Formula  Space group  Method  Result  observed
Na2SO4-III  -  r²SCAN  density 2.74 g cm⁻³; formation energy with respect to competing phases -141 meV/atom; energy of cohesion 4.32 eV/atom  density = 2.697 g/cm³ (III, 298 K); Na2SO4 (Fddd): cohesive energy = 687.7 kcal/mol, or 4.26 eV per atom (standard atomization enthalpy)
monoclinic CsNaPdP2  #12  r2SCAN+rVV10  density 3.49 g cm⁻³; formation energy with respect to competing phases 67 meV/atom; energy of cohesion 3.24 eV/atom  -
beta-Zn2P2O7  -  r²SCAN  density 4.28 g cm⁻³; formation energy with respect to competing phases 7 meV/atom; energy of cohesion 4.87 eV/atom  Zn2P2O7 (α, C2/c): density = 4.1 g/cm³ (directly measured density)
Ba4CdGe6  P-6m2  GGA-PBE  density 5.37 g cm⁻³; formation energy with respect to competing phases 27 meV/atom; energy of cohesion 3.31 eV/atom; electronic density of states at the Fermi level N(E_F) 0.46 per eV per atom  -
Bi2SnTe2  P-3m1  r2SCAN+rVV10  density 7.80 g cm⁻³; formation energy with respect to competing phases 3 meV/atom; energy of cohesion 2.92 eV/atom; electronic density of states at the Fermi level N(E_F) 0.02 per eV per atom  -
monoclinic Na3Sc7S12  #12  r²SCAN  density 2.79 g cm⁻³; energy of cohesion 5.12 eV/atom  -
orthorhombic LiAu5  #65  r²SCAN  density 16.38 g cm⁻³; formation energy with respect to competing phases -3 meV/atom; energy of cohesion 3.36 eV/atom; electronic density of states at the Fermi level N(E_F) 0.25 per eV per atom  -
rhombohedral Lu2PtI2  #166  r2SCAN+rVV10  density 8.78 g cm⁻³; formation energy with respect to competing phases 51 meV/atom; energy of cohesion 4.95 eV/atom; electronic density of states at the Fermi level N(E_F) 0.24 per eV per atom  -
tetragonal Mg3Sn  #139  GGA-PBE  density 3.48 g cm⁻³; formation energy with respect to competing phases 24 meV/atom; energy of cohesion 2.04 eV/atom; electronic density of states at the Fermi level N(E_F) 0.38 per eV per atom  -
orthorhombic CaPdGa3  #63  r²SCAN  density 6.22 g cm⁻³; formation energy with respect to competing phases -18 meV/atom; energy of cohesion 3.59 eV/atom; electronic density of states at the Fermi level N(E_F) 0.24 per eV per atom  -
rhombohedral K2Na2SrP2  #166  r2SCAN+rVV10  density 2.40 g cm⁻³; formation energy with respect to competing phases 55 meV/atom; energy of cohesion 2.49 eV/atom  -
monoclinic NaLi3MoO5  #9  r2SCAN+rVV10  density 3.64 g cm⁻³; energy of cohesion 4.85 eV/atom  -
orthorhombic KGe2SiP3  #26  r2SCAN+rVV10  density 2.95 g cm⁻³; formation energy with respect to competing phases 6 meV/atom; energy of cohesion 3.81 eV/atom  -
cubic Mg2RhAs  #225  GGA-PBEsol  density 5.76 g cm⁻³; electronic density of states at the Fermi level N(E_F) 0.35 per eV per atom  -
hexagonal Y2CoRuI  #186  r2SCAN+rVV10  density 6.41 g cm⁻³; formation energy with respect to competing phases 11 meV/atom; energy of cohesion 5.00 eV/atom; electronic density of states at the Fermi level N(E_F) 0.42 per eV per atom  -
hexagonal AgNbS2  #186  r2SCAN+rVV10  density 6.11 g cm⁻³; formation energy with respect to competing phases 20 meV/atom; energy of cohesion 4.95 eV/atom  -